Relaxed structures from a DFT study of these cases:
- an As dangling bond (backed by two Ga and one In) with O in place of the As near the interface of Al2O3 on In0.5Ga0.5As(110)
- an As dangling bond (backed by two Ga and one In) near the interface of Al2O3 on In0.5Ga0.5As(110)

They can include metastable forms and reference structures, such as a clean host or a free molecule. Learned potentials proposed many of the starting structures, and made any amorphous part.

A periodic cell (Al60As53Ga30H3In24O91, charge +2), relaxed in HSE06:
261
Lattice="11.849 0 0 0 12.4576 0 0.4713 -0.3127 30.4117" pbc="T T T"
As 1.626 4.128 0.178
As 1.62 8.225 0.219
As 7.349 8.272 0.189
As 1.614 12.426 0.336
As 7.804 4.146 0.431
Ga 3.082 6.176 0.514
Ga 9.071 1.915 0.635
Ga 8.892 6.463 0.651
Ga 8.942 10.038 0.716
As 7.745 12.288 0.838
Ga 2.727 2.089 0.902
Ga 2.709 10.294 0.872
H 8.566 12.3 2.114
In 0.205 4.123 2.38
In 6.112 4.152 2.499
In 0.265 8.208 2.455
In 6.059 8.2 2.474
In 0.159 12.35 2.516
As 10.477 2.023 2.643
As 4.451 2.107 2.647
As 4.434 6.155 2.606
As 10.425 6.196 2.569
As 4.405 10.245 2.652
As 10.441 10.235 2.655
In 5.837 12.387 2.695
As 1.681 4.095 4.598
As 7.645 4.08 4.636
Ga 9.022 6.158 4.638
As 1.728 8.196 4.643
As 7.617 8.218 4.606
Ga 3.056 2.027 4.713
Ga 8.99 1.99 4.656
Ga 3.119 6.127 4.68
Ga 3.061 10.281 4.729
Ga 8.985 10.286 4.667
As 1.714 12.376 4.656
As 7.588 12.374 4.682
As 10.356 1.977 6.737
In 6.059 4.054 6.734
In 11.947 4.058 6.681
As 10.353 6.135 6.732
In 6.052 8.197 6.708
In 11.949 8.205 6.684
As 10.36 10.294 6.731
In 0.114 12.363 6.723
As 4.439 1.993 6.782
As 4.456 6.124 6.759
As 4.457 10.281 6.775
In 6.032 12.369 6.784
Ga 3.044 1.972 8.836
Ga 9 1.959 8.82
As 1.676 4.042 8.788
As 7.629 4.036 8.849
Ga 3.054 6.11 8.793
Ga 9.001 6.113 8.812
As 1.688 8.194 8.773
As 7.636 8.197 8.806
Ga 3.062 10.26 8.817
Ga 9.011 10.269 8.802
As 1.694 12.344 8.821
As 7.634 12.345 8.859
As 4.44 6.104 10.847
As 10.374 1.935 10.897
As 4.407 1.954 10.928
In 6.006 4.012 10.919
In 11.967 4.013 10.893
As 10.378 6.097 10.889
In 6.031 8.175 10.873
In 11.982 8.171 10.872
As 4.428 10.249 10.884
As 10.374 10.26 10.875
In 5.991 12.342 10.907
In 11.996 12.329 10.933
Ga 8.876 10.259 12.849
Ga 8.955 1.93 12.932
Ga 3.15 6.047 12.935
Ga 8.972 6.059 12.921
As 1.739 8.135 12.944
As 1.737 -0.128 13.043
As 7.541 -0.113 13.014
As 1.753 3.998 12.963
As 7.6 4.007 13.024
As 7.595 8.131 12.97
Ga 3.102 10.233 12.97
Ga 3.148 1.953 13.069
As 10.263 10.238 14.838
As 10.395 1.956 14.948
In 11.795 8.133 14.86
In 12.03 4.017 15.041
As 10.315 5.989 14.983
As 4.492 10.19 15.033
In 11.864 12.272 15.045
As 4.456 5.984 15.056
In 6.015 8.08 15.072
As 4.553 2.018 15.241
In 6.072 -0.144 15.278
In 6.309 4.001 15.318
Ga 2.587 6.3 16.677
O 8.116 4.009 16.84
Ga 2.777 9.921 16.778
Ga 9 10.097 16.938
Ga 8.931 5.755 17.025
As 1.761 12.225 16.956
As 7.96 0.033 17.119
Ga 2.863 1.97 17.06
Ga 9.292 2.461 17.094
As 1.103 8.171 17.093
As 7.561 7.916 17.205
As 1.455 4.124 17.329
H 3.52 9.515 18.204
O 3.574 6.665 18.256
O 10.378 9.993 18.288
O 10.571 2.903 18.413
O 9.869 5.514 18.796
O 3.418 1.487 18.908
O 10.472 0.465 19.059
O 5.039 4.122 19.092
Al 11.282 4.46 19.094
Al 11.024 11.361 19.219
Al 2.11 0.159 19.32
Al 3.883 5.384 19.393
Al 3.883 8.01 19.383
Al 7.072 8.504 19.64
O 5.281 9.127 19.564
O 8.085 9.944 19.635
Al 9.781 9.136 19.746
O 0.829 11.194 19.752
Al 11.097 1.831 19.915
O 8.793 7.713 19.872
Al 4.038 2.756 19.976
O 6.306 11.684 19.963
O 1.088 1.415 20.223
O 2.833 4.184 20.189
Al 8.985 6.072 20.241
O 3.255 11.29 20.188
O 2.304 8.382 20.288
Al 4.934 10.689 20.341
O 5.958 2.356 20.415
Al 6.248 4.074 20.394
O 0.675 5.715 20.364
O 4.593 6.664 20.402
O 7.353 5.426 20.485
Al 1.942 10.115 20.528
O 10.912 3.613 20.692
O 11.314 8.569 20.656
Al 6.335 0.732 20.784
O 10.097 10.748 20.767
Al 8.164 11.239 20.769
Al 0.81 7.415 20.857
O 8.066 0.566 21.105
Al 1.683 4.67 21.449
O 6.756 8 21.403
O 3.538 2.195 21.641
Al 5.916 6.412 21.564
O 10.667 1.242 21.681
Al 1.839 1.842 21.757
O 9.842 5.956 21.832
O 5.41 4.601 21.857
O 5.218 0.434 22.047
Al 11.229 9.971 21.975
O 1.232 9.986 22.141
O 5.021 10.239 22.088
Al 9.019 1.453 22.239
Al 10.214 4.224 22.218
O 7.775 10.539 22.383
O 1.136 3.266 22.471
O 8.739 3.183 22.597
Al 6.484 9.3 22.557
O 2.635 5.493 22.677
O 0.582 7.093 22.668
O 1.415 0.557 22.927
Al 11.468 0.459 23.041
Al 4.804 2 22.979
Al 10.647 7.177 22.979
O 5.18 6.658 23.133
O 10.453 8.907 23.17
Al 4.756 11.639 23.235
Al 4.326 5.083 23.315
O 11.065 11.272 23.279
O 8.957 0.474 23.708
O 11.133 4.421 23.694
Al 1.975 9.698 23.72
O 2.889 8.214 23.822
O 6.442 1.993 23.857
Al 1.968 6.654 23.889
O 4.278 3.458 24.005
Al 7.962 11.436 23.957
O 4.079 0.767 24.131
Al 7.584 3.327 24.107
O 3.221 10.923 24.121
O 6.143 8.773 24.175
O 6.259 11.728 24.167
O 11.19 1.601 24.349
Al 0.468 3.042 24.269
Al 4.527 7.693 24.384
Al 2.337 0.623 24.458
O 6.9 4.774 24.646
O 10.122 6.737 24.593
Al 10.726 10.075 24.586
O 2.065 2.296 24.922
O 3.604 6.057 24.882
O 0.7 9.722 24.903
O 8.878 10.312 24.938
Al 9.522 1.326 25.217
Al 11.233 5.373 25.238
Al 5.992 0.691 25.268
O 8.815 2.952 25.338
O 0.907 6.434 25.362
Al 3.697 2.845 25.549
O 12.087 3.88 25.829
O 7.714 0.494 25.937
Al 6.555 8.533 25.892
O 2.051 -0.146 26.007
Al 3.326 11.085 25.958
O 7.526 7.037 26.053
Al 9.275 7.064 26.131
O 4.821 8.205 26.102
O 4.997 1.839 26.315
Al 6.843 5.341 26.277
O 4.937 11.525 26.283
O 10.777 10.353 26.361
Al 3.78 5.658 26.621
O 2.99 4.033 26.711
O 10.204 5.687 26.737
O 2.524 9.765 26.804
Al 0.657 9.985 26.757
Al 8.987 10.133 26.766
O 10.09 1.455 26.866
O 7.139 9.854 26.898
Al 8.977 3.082 27.144
O 5.367 5.481 27.066
Al 1.179 6.853 27.113
Al 1.318 3.709 27.217
O 9.452 8.402 27.26
O 2.894 7.01 27.407
O 7.721 4.334 27.472
Al 3.737 8.61 27.481
O 12.156 8.312 27.572
Al 7.915 0.371 27.703
Al 5.759 10.771 27.663
Al 1.751 0.367 27.777
O 0.94 2.02 27.799
O 0.746 5.304 27.926
O 0.5 11.506 27.944
O 9.074 11.502 27.96
Al 4.944 1.236 28.065
O 3.378 0.569 28.241
Al 11.082 1.896 28.232
O 6.279 -0.09 28.277
O 8.04 2.016 28.256
O 10.396 3.545 28.3
Al 10.859 5.244 28.324
O 4.742 9.616 28.444
Al 10.663 8.282 28.598
Al 6.942 3.338 28.835
Al 10.721 11.514 28.765
O 5.422 2.594 29.002
O 10.503 6.633 29.334
O 10.688 0.745 29.491
O 10.573 9.841 29.474
H 4.629 5.879 29.779
